Hf2SnGeO8 in Immm; DFT (r2SCAN); a: 6.245 Å; b-axis lattice constant: 6.647 Å; c-axis lattice parameter: 6.697 Å; density: 8.080 g/cm³; ⟨d_NN⟩: 1.970 Å
In5GaN3As3 in P3m1, no. 156; DFT (r2SCAN); a: 3.545 Å; c-axis lattice parameter: 18.76 Å; density: 7.405 g/cm³; ⟨d_NN⟩: 2.504 Å; shortest N–X distance (X in the first shell): 2.363 Å; longest center-to-vertex distance in the N coordination polyhedron: 2.444 Å
C10H8N2S2 in P21/c; rVV10; a: 8.140 Å; b-axis lattice constant: 6.459 Å; c-axis lattice parameter: 9.574 Å; density: 1.580 g/cm³; ⟨d_NN⟩: 1.247 Å; conventional unit-cell parameter β: 113.1 °
TlCdCrBr6 in P312, no. 149; DFT (PBEsol); a: 6.837 Å; c-axis lattice parameter: 7.016 Å; density: 4.958 g/cm³; ⟨d_NN⟩: 2.606 Å